Computed values

vdW-DF2 gives Sn5In3Pt4Rh2 (Pm) (remark: doubtful: it includes the strain energy of another functional's geometry) an energy of mixing from RhPt2Sn4 and RhPt2In4 in the R-3m structure of -14.99 meV/atom. vdW-DF2 gives SnIn7Pt4Rh2 (Pm) (remark: doubtful: it includes the strain energy of another functional's geometry) an energy of mixing from RhPt2Sn4 and RhPt2In4 in the R-3m structure of 5.863 meV/atom.